* O vacancy decorated with 2 F atoms near the amorphous SiO2/amorphous InGaZnO4 interface, at a depth of 0.3 Å in amorphous SiO2 from interface 1: HSE06 (remark: one site in one model; a nearby site is lower; a lower state of another sort isn't counted; not checked against measurements) E_bind (>0 if bound) with respect to 2 separate F_i at 3.8 Å inside a-SiO2, EF at the a-InGaZnO4 valence-band maximum 4.66 eV